HSE06 at r2SCAN's lattice gives the N<sub>O</sub>–Y<sub>Hf</sub> complex in HfZrO<sub>4</sub> (Pc) (polar orthorhombic phase, Hf and Zr in alternate (001) planes, charge +2, at a 3-fold site of O, C1 symmetry) a mean distance from N to 2 O neighbours (for the defect's N) of 1.441 Å.
HSE06 at r2SCAN's lattice predicts that the Mg<sub>Al</sub>–N<sub>O</sub> complex in α-Al<sub>2</sub>O<sub>3</sub> (charge +2, C1 symmetry) has a mean distance from N to 2 O neighbours (for the defect's N) of 1.464 Å and a bond length Mg-O (the shortest at the defect) of 1.869 Å.